| Compound | Space group | Method | ΔEf [eV/atom] |
|---|---|---|---|
| monoclinic BiAs₃SeTe₅ | Cm | PET-MAD-S 1.6+D3(BJ) (machine-learned potential) | -0.1 |